Crystal	Symmetry	System	Theory	Remark	Result
(Mg, Sn)-codoped w-AlN with Mg on 16.7% and Sn on 16.7% of cation sites	-	zero stress, single Al₃₂Mg₈Sn₈N₄₈ SQS, homogeneous polarization switching via the nonpolar h-BN-like phase	HSE06 on r2SCAN+rVV10 geometries	-	calculated E_gap (at the transition state) 2.49 eV
bare Si(001) slab with the (2×1) reconstruction	-	band of the rock of GeH3 bonded to Si (mixed with the motion of the slab's own bonds; 2 modes per cell) at the reacting site after the step GeH4(g) → GeH3* + H* (at the two atoms of one dimer (bare Si and bare Sn)), lateral cell size 2.4 nm²	rev-vdW-DF2	not checked against measurements; the product may have lower forms	absolute IR intensity A per cell (E-field perpendicular to the surface) 1.6 km/mol
adsorbed NH₂NH on Ru(0001) with preadsorbed F at 11.8 atoms/nm²	-	simulation cell of 1.02 nm² in the surface plane	optB88-vdW//rev-vdW-DF2	the same calculation in rev-vdW-DF2 missed its lab check on clean surfaces	ΔEf [NH₃(g)/H₂(g) reference] -0.01 eV; coverage-induced change in adsorption energy from the clean surface (positive if weaker) -0.08 eV
metal-insulator-metal stack (monoclinic HfO₂(001), Ti₃AlC(001) electrodes)	-	O atom (bonded to 2 Hf at 2.02 to 2.05 Å and 1 Y at 2.27 Å; bonded to the added Y; 4.8 Å into the monoclinic HfO2(001) from the electrode's outer plane) at Y on Hf's site (2.9 Å into the monoclinic HfO2(001) from the electrode's outer plane) in a stack	r2SCAN ΔSCF	atoms' shifts narrowly missed their lab check; one small model of the interface; the stack's own moments are left out	EB(O 1s, with defect) − EB(O 1s, same atom without defect) -0.26 eV
Ge(100)-(2×1), with one SH and one H on each dimer, and every SH on the same side of the row	-	reaction S-H* + SiH3(NiPr2) → S-SiH3* + HNiPr2 (first ligand exchange), 1.28 nm² cell	rev-vdW-DF2//r2SCAN+rVV10	not checked against measurements	reactant adsorption energy (negative if bound) -0.49 eV; energy change on going from the separated reactants to the separated products -0.45 eV; reaction energy from separated reactants to adsorbed products, before desorption -0.85 eV; E_des of the gaseous product 0.39 eV
Si-O bond breaking by OH⁻(aq) in SiO₂ modeled as a SiF₃-OSi(OH)₃ cluster	-	no explicit water beyond the model, etchant concentration 1 mol·L⁻¹, associative mechanism	ωB97M-V/SMD//B3LYP-D4	this method missed its lab check; with so few waters the barrier may be far off	ΔG‡(25 °C, largest rise from reactants or any earlier minimum) 86.7 kJ/mol; log10 of the Eyring rate constant per bond (s⁻¹) at 25 °C and 1 M etchant -2.4
HfF4(-111)	-	reaction Hf(OCH3)2* + F* + CH3OH(g) → Hf(OCH3)3* + HF(g) at a top Hf atom (originally bonded to 6 F), 1.78 nm² cell	HSE06-D3(BJ)//r2SCAN+rVV10	not checked against measurements; a state may be metastable	energy of reaction for ligand uptake 0.23 eV
SiH₃SiHSiH₃ adsorbed on (100)-oriented CoSi with Co/Si termination after predeposition of 13.7 Si atoms/nm²	-	simulation cell of 1.17 nm² in the surface plane	r2SCAN+rVV10//rev-vdW-DF2	the same calculation in rev-vdW-DF2 missed its lab check on clean surfaces; the slab's lower magnetic state isn't used	ΔEf [SiH₄(g)/H₂(g) reference] -0.99 eV; coverage-induced change in adsorption energy from the clean surface (positive if weaker) 2.97 eV
AlHI* → AlI* + H* on Al/Cu-terminated θ-CuAl₂(101)	-	-	harmonic transition-state theory on r2SCAN+rVV10//rev-vdW-DF2	the same calculation in rev-vdW-DF2 missed its lab check on barriers; the saddle has no imaginary mode on a rigid slab	log10 of the rate constant of the forward reaction in s⁻¹ at 200 °C 9.8; log10 of the rate constant of the forward reaction in s⁻¹ at 300 °C 10.3; log10 of the rate constant of the forward reaction in s⁻¹ at 400 °C 10.6; log10 of the site-normalized backward rate constant in s⁻¹ at unit coverages, 300 °C 7.1
gaseous As(tBu)	-	name: (tert-butyl)arsenic	binary-encounter-Bethe (BEB) theory on G0W0 levels//ωB97X-D3(BJ)	not checked against measurements	electron-impact total ionization cross section (TICS) at 70 eV 16.2 Å²; electron-impact total ionization cross section (TICS) at 100 eV 15.3 Å²; electron-impact total ionization cross section (TICS) at 200 eV 11.7 Å²; electron-impact total ionization cross section (TICS) at 500 eV 6.68 Å²; electron-impact total ionization cross section (TICS) at 1000 eV 4.00 Å²
bilayer of α-In2Se3-type Ga2Te3 (fourfold side up) on α-In2Se3-type Ga2Te3 (fourfold side down) in AbBcA BcAaB stacking	-	sites labeled bottom to top, uppercase for anions and lowercase for cations	r2SCAN+rVV10	not checked against measurements; a layer's own planes slip at some shifts, so it may keep its form only by symmetry	van der Waals gap (distance between facing atomic planes) 3.296 Å; interlayer shear mode frequency in the rigid-layer approximation 12.5 cm⁻¹; rigid-layer compressional mode frequency 18.4 cm⁻¹
Ga-Zn-O in the amorphous phase (Ga:Zn at. ratio 1:5)	-	Zn atom (bonded to 4 O at 1.94 to 2.04 Å), pristine, quenched model 5	r²SCAN	such values missed their lab check; a learned potential made the glass	nuclear quadrupole coupling constant C_Q of ⁶⁷Zn 20.6 MHz; η (EFG) 0.19
hydroxylated α-cristobalite SiO₂(101) (single silanols, 4.9 OH/nm²)	-	reaction O-H* + O-SiH2(NEt2)* → (O)2SiH2* + HNEt2 (later ligand exchange; following O-H* + SiH2(NEt2)2 → O-SiH2(NEt2)* + HNEt2; the grafted Si is bonded to one O of the surface), periodic cell with a 1.63 nm² cross section	HSE06-D3(BJ)//r2SCAN+rVV10	-	calculated electronic gap of the thin slab model with its surface states prior to the reaction step 6.03 eV; pre-reaction HOMO level of the slab relative to E_vac -6.90 eV; slab ε_LUMO referenced to the vacuum level (before reaction) -0.88 eV; calculated HOMO–LUMO gap of the thin slab after reaction (including surface states, any gaseous by-product removed) 7.49 eV; vacuum-referenced highest occupied level of the reacted slab once any volatile product has desorbed -8.78 eV; lowest unoccupied eigenvalue of the final-state slab (E_vac = 0, any gas-phase product removed) -1.29 eV
GaN(0001) (0.75 ML NH₂ and 0.25 ML NH₃ filling the Ga top sites) + 5.7 HF adsorbed per nm²	-	lateral cell area of 1.05 nm²	r2SCAN+rVV10	the polar slab has an unscreened field	VBM of the upper half of the slab vs. vacuum -5.51 eV; lowest unoccupied eigenvalue of the upper half of the slab, aligned to the vacuum level -2.11 eV
the reaction Al(N(CH3)2)(EtCp)* → Al(EtCp)* + N(CH3)2* on Al-terminated NiAl(100)	-	-	RPBE//rev-vdW-DF2	an adsorbate's ring lies on the surface, and has nearly left its metal	reaction barrier measured from the adsorbed reactant 1.03 eV
corundum (alumina)	-	complex formed by a chlorine substitutional on oxygen and a gallium substitutional on aluminum (Cl_O–Ga_Al), charge +2, spin 1/2, about C1 symmetry, nucleus: Ga with 4 O at 1.80 to 2.11 Å and 1 Cl at 2.33 Å, part of the defect, 2.63 Å from the atom with the most spin	HSE	-	⁶⁹Ga nuclear quadrupole coupling eQV_zz/h 47.2 MHz; quadrupole asymmetry parameter 0.58; site spin magnetisation (Voronoi-cell integration) 0.000 electrons; integrated s spin density inside the atomic PAW sphere -0.001 electrons; net p-electron spin within the atom's projector augmented-wave sphere -0.002 electrons; Nd↑ − Nd↓ in the atom's PAW sphere 0.002 electrons
Cu diffusion along the Σ11 (332)[1-10] symmetric tilt grain boundary in fcc Al	-	-	GGA-PBEsol	the same calculation in r2SCAN missed its lab check	segregation energy relative to the most stable site in bulk Al (negative = favourable) -0.50 eV
interstitial O near the interface of amorphous ZrO2 on amorphous Al2O3	-	1.5 Å into the amorphous Al2O3 from interface 1, bonded to 1 Al + 3 Zr at charge +2, bonded to 3 Al + 1 Zr at charge -2	TASK	one site in one model; a metastable level in HSE06; not converged with the cell's size; the same calculation in HSE06 missed its lab check	thermodynamic charge-state transition energy (0/-1) measured from the valence band top of amorphous ZrO₂ 1.10 eV
clean (112̄0)-oriented AlN surface	-	reaction GaCl3(g) → GaCl2* + Cl* (dissociative adsorption; GaCl2 goes to the Al atom and Cl to the N atom) at two bonded surface atoms (bare Al and bare N), periodic cell with a 1.07 nm² cross section	r2SCAN+rVV10	charges from the smooth valence density	Bader net charge of the atoms supplied by the gas, at the transition state -1.07 e
non-crystalline Al₂O₃ layer over a non-crystalline SiO₂ underlayer	-	O atom (bonded to 2 Si at 1.60 to 1.62 Å with an angle of 125°; 4.2 Å from the defect's centre; 2.8 Å into the amorphous SiO2 from the interface) at an O vacancy (charge 0; 2.9 Å into the amorphous SiO2 from the interface) in a stack	PBEsol ΔSCF on HSE06 geometries	atoms' shifts narrowly missed their lab check; one small model of the interface	EB(O 1s, with defect) − EB(O 1s, same atom without defect) 0.02 eV; O 1s chemical shift due to initial-state effects, relative to the same atom in the defect-free system 0.01 eV; ΔEB^final(O 1s), screening term only, vs. the same atom without the defect 0.01 eV
GaSb (gallium antimonide)	F4̄3m	pulled along [111] under a steady isostatic pressure of 8 GPa, otherwise free to deform, stress and strain zeroed after pressurization	r²SCAN	not checked against measurements	ideal tensile strength (first maximum of the true stress) 17.3 GPa; critical engineering strain εc at peak tensile stress 20 %
AlH(CH₃)₂ + CH₃SH → Al(CH₃S)(CH₃)₂ + H₂ TS (protolysis, gas phase)	-	singlet pathway	ωB97X-D3(BJ)	-	modulus of the imaginary frequency ω‡ 1062 cm⁻¹; aluminum–hydrogen interatomic distance for the additional bond joining the reactants 1.86 Å; Al-H Mayer bond order (extra bond between the reactants) 0.19; Hirshfeld group charge Q of the atoms originating from the first reactant -0.06 e
BN (boron nitride)	F4̄3m	complex formed by a carbon substitutional on boron and a sulfur substitutional on nitrogen (C_B–S_N), charge +1, spin 1/2, about C3v symmetry, nucleus: B with 3 N at 1.53 to 1.54 Å and 1 S at 1.77 Å, 3.08 Å from the atom with the most spin, mean of 3 alike	HSE	in a test radical the isotropic part was over 25% off the all-electron value	smallest-magnitude ¹¹B A-tensor principal component -5.82 MHz; intermediate-magnitude principal value of the ¹¹B hyperfine tensor -6.74 MHz; ¹¹B hyperfine tensor eigenvalue of largest magnitude -7.68 MHz; core spin-polarisation contribution to the ¹¹B Fermi contact term 0.67 MHz
wurtzite GaN with Ca on 4.17% of the cation sites and Sn on 4.17% of the cation sites	-	stress-free, one quasi-random Ga44Ca2Sn2N48 cell	r2SCAN+rVV10	-	effective coordination number of Ga 4.0; average first-shell bond length of Ga 1.949 Å; effective coordination number of Ca 4.0; average first-shell bond length of Ca 2.238 Å; effective coordination number of Sn 4.0; average first-shell bond length of Sn 2.050 Å
polar orthorhombic (Pca21) HfO2 with Y on 6.25% of the cation sites and W on 3.12% of the cation sites	-	stress-free, one quasi-random Hf29Y2WO64 cell, single domain, axis 1 the long one and 3 along the polarization as counted from fluorite	GGA-PBEsol	not checked against measurements	e33 -1.38 C/m²; e31 -1.69 C/m²; e32 -1.45 C/m²; e15 -0.23 C/m²; e24 0.69 C/m²
monoclinic ZrO2	P21/c	Al on Zr's site next to interstitial H, charge -1, spin 1/2, about C1 symmetry, nucleus: Zr with 7 O at 2.05 to 2.30 Å, 5.79 Å from the atom with the most spin	HSE	not checked against measurements; this charge is never the stable one	e²qQ/h (⁹¹Zr) -24.8 MHz; quadrupole asymmetry parameter 0.10
O interstitial near the amorphous Al₂O₃/amorphous In₃GaZn₂O₈ interface	-	2.2 Å into the amorphous Al2O3 from interface 1, bonded to 1 Al + 1 In + 1 O at charge +2, bonded to 2 Al + 1 In at charge -2, Fermi level at the VBM of amorphous In3GaZn2O8, against O2 molecules	r²SCAN	one site in one model; not converged with the cell's size; not checked against measurements	ΔEf, charge state -1 1.96 eV
rhombohedral lanthanum aluminate	R3̄c	gallium substitutional on lanthanum (Ga_La)	HSE	-	lowest stable defect charge state -2 e
Ta-O bond breaking by HF(aq) plus H₃O⁺(aq) in Ta₂O₅ modeled as a TaO(OH)₂-OTaO(OH)₂ cluster	-	via initial addition of the incoming ligand to the metal, 1 M etchant as a preformed complex, 3 added explicit waters	PBE0-D3(BJ)/SMD//B3LYP-D4	this method missed its lab check; includes the metal's uptake of water; the metal may hold too few waters; forms with a further bridge, which can be much lower, were left out	Gibbs energy change ΔG for forming the prereaction complex from the separated reactants at 25 °C -85.5 kJ/mol
gas-phase dissociative electron attachment e⁻ + AsMe2(NEtMe) → AsMe2⁻ + NEtMe	-	-	ωB97M-V//ωB97X-D3(BJ)	not checked against measurements	thermochemical reaction threshold ΔE(0 K) 1.74 eV
aqueous conversion of [Zn(C6H6NO6)(H2O)2]⁻ (distorted octahedral, singlet, ligand bound by 1 amine N and 3 carboxyl O) to [Zn(C6H6NO6)(H2O)]⁻ (trigonal bipyramidal, singlet, ligand bound by 1 amine N and 3 carboxyl O)	-	balanced by liquid water; ligand, in any protonation state: nitrilotriacetate	r2SCAN-D4/SMD//B3LYP-D4 with no outer waters	not checked against measurements	change in standard Gibbs free energy at 25 °C -9.3 kJ/mol
bixbyite scandium oxide	-	interstitial hydrogen atom (Hᵢ), charge -1, C3 symmetry, local vibrational mode: the 2nd highest of 2	PBEsol at r2SCAN's lattice	-	vibrational wavenumber in the harmonic approximation using a cell with 80 sites and a single k point 921 cm⁻¹